optB88-vdW//rev-vdW-DF2 predicts that the reaction hfac* → CF2C(O)CHC(CF3)O* + F* on Al/Cu-terminated η2-CuAl(001) (axes b < c < a) (hfac: hexafluoroacetylacetonate) (remark: not checked against measurements) has a reaction energy at infinite separation of the adsorbed species of -1.96 eV.

r²SCAN+rVV10//rev-vdW-DF2 predicts that the elementary step cyclo[C(CHCO)CHCHCHCH]* → cyclo[C(CH)CHCHCHCH]* + CO* over Rh(100) (remark: not checked against measurements) has a reaction energy at infinite separation of the adsorbed species of -0.49 eV.